Task: estimate the HSE06 on r2SCAN geometries result for an O atom (bonded to 3 Ga; 3.16 Å from the defect) at interstitial H (charge -1; as a hydroxyl; nearest metals Ga at 2.6 Å, In at 2.7 Å, Ga at 2.8 Å, Ga at 2.9 Å and Ga at 3.2 Å) in indium gallium oxide (amorphous, 1 In per 5 Ga) (remark: such values missed their lab check; a learned potential made the glass; metals trap two of the electrons, and in HSE06 such forms are almost never as stable as charge +1; includes a lasting rearrangement of the glass).
Answer: nuclear quadrupole coupling constant C_Q of ¹⁷O 5.72 MHz